When a neutral Al-on-In antisite defect (AlIn) in ZnAlInSe4 (space group I-4) (35-atom supercell, elemental reference states) is calculated with DFT-PBE, the ΔE_f is -0.8 eV.
When a neutral missing Ta atom (VTa) (next to 2 Mo, 4 Ta and 2 W) in Ta3WMo2 (space group Amm2) (36-atom supercell, elemental reference states) is calculated with DFT-PBEsol, the ΔE_f is 4.0 eV.
When a neutral missing S atom (VS) in HfSSe (space group P-6m2) (24-atom supercell, elemental reference states) is calculated with DFT-PBE (remark: doubtful: it includes the strain energy of another functional's geometry), the ΔE_f is 1.6 eV.
When a neutral Br interstitial (Br(i)) in Cs2Ge2Br3I3 (space group Cm) (30-atom supercell, elemental reference states) is calculated with PBE+D3(BJ) (remark: doubtful: it includes the strain energy of another functional's geometry), the ΔE_f is 0.3 eV.
We ran DFT (LDA) on a neutral missing Pb atom (VPb) (next to 4 Se and 2 Te) in Pb2SeTe (space group P4mm) (32-atom supercell, elemental reference states) and found that its ΔE_f is 2.1 eV.
When a neutral missing S atom (VS) in SrMg2CS (space group P3m1) (30-atom supercell, elemental reference states) is calculated with LAK (remark: doubtful: it includes the strain energy of another functional's geometry), the ΔE_f is 4.6 eV.
When a neutral missing N atom (VN) (site 1 of 4) in AlB5N6 (space group R3) (48-atom supercell, elemental reference states) is calculated with DFT-PBEsol, the ΔE_f is 7.1 eV.
We ran PBE+D3 on a neutral Ca-on-Mg antisite (site 2 of 2) in CaMg4O5 (space group R-3m) (40-atom cell, from the pure elements) (remark: doubtful: it includes the strain energy of another functional's geometry) and found that its ΔE_f is 0.3 eV.
We ran DFT (LDA) on the neutral H interstitial (H(i)) in HfSnSiGeO8 (space group I-4m2) (24-atom supercell, elemental reference states) (remark: doubtful: it includes the strain energy of another functional's geometry) and found that its ΔE_f is 0.9 eV.
We ran DFT-PBEsol on a neutral B vacancy (site 4 of 5) in AlB5As6 (space group Pm) (24-atom cell, from the pure elements) (remark: doubtful) and found that its ΔE_f is 1.4 eV.
When a neutral O interstitial in MgCaO2 (space group R-3m) (28-atom cell, from the pure elements) is calculated with DFT-PBE (remark: doubtful: it includes the strain energy of another functional's geometry), the ΔE_f is 1.9 eV.
We ran r2SCAN+D3(BJ) on a neutral Mo vacancy (next to 6 Se) in W2Mo2SSe7 (space group Pm) (24-atom cell, from the pure elements) and found that its ΔE_f is 5.2 eV.
When a neutral N vacancy in HfNbCN (space group P-6m2) (32-atom cell, from the pure elements) is calculated with DFT-PBEsol, the ΔE_f is 3.1 eV.
When a neutral missing Fe atom (Va(Fe)) in Li2Fe3VO8 (space group P63mc) (28-atom supercell, elemental reference states) is calculated with DFT-PBEsol, the ΔE_f is 1.8 eV.
When a neutral missing Ge atom (VGe) (site 2 of 9) in Ge9Si (space group Cm) (supercell size: 30 atoms, chemical potential limit: Si-rich) is calculated with PBE+D3 (remark: doubtful: it includes the strain energy of another functional's geometry), the ΔE_f is 1.4 eV.
We ran DFT-PBEsol on a neutral missing Zr atom (VZr) (site 3 of 3) in Zr4CN3 (space group P4/mmm) (+2.4% biaxial (001) strain, 32-atom supercell, elemental reference states) (remark: doubtful) and found that its ΔE_f is 5.2 eV.
When a neutral missing Pt atom (VPt) in PtPdTe4 (space group P21/c) (24-atom supercell, elemental reference states) is calculated with r2SCAN+rVV10 (remark: doubtful), the ΔE_f is 0.9 eV.
When a neutral O vacancy (site 7 of 8) in Hf2MoWO10 (space group Cm) (28-atom cell, from the pure elements) is calculated with DFT-r2SCAN (remark: doubtful: it includes the strain energy of another functional's geometry), the ΔE_f is 3.4 eV.
When a neutral missing Pt atom (VPt) in cooperite (PtS) (-1% biaxial (001) strain, 32-atom supercell, Pt-rich conditions) is calculated with DFT-PBEsol, the ΔE_f is 2.0 eV.
We ran SevenNet-0 (machine-learned potential) on a neutral Co-on-Si antisite defect (CoSi) (next to 4 Co) in Co2NiSi6 (space group P-3m1) (36-atom supercell, elemental reference states) and found that its ΔE_f is -0.5 eV.
When a neutral In interstitial (In(i)) in In2ScGaO6 (space group R3) (40-atom supercell, elemental reference states) is calculated with rVV10 (remark: doubtful: it includes the strain energy of another functional's geometry), the ΔE_f is 7.2 eV.
We ran optB88-vdW on a neutral missing Mn atom (VMn) in LiMn2InTe4 (space group I-42m) (32-atom supercell, elemental reference states) (remark: doubtful: it includes the strain energy of another functional's geometry) and found that its ΔE_f is 1.2 eV.
When a neutral missing Si atom (VSi) (10-fold site) in Ta5Si3 (space group Fmmm) (supercell size: 32 atoms, chemical potential limit: Si-rich) is calculated with DFT-r2SCAN, the ΔE_f is 4.2 eV.
When a neutral missing N atom (VN) (site 4 of 7) in Sc4In2AlN7 (space group R3m) (42-atom supercell, elemental reference states) is calculated with DFT-PBE, the ΔE_f is 3.8 eV.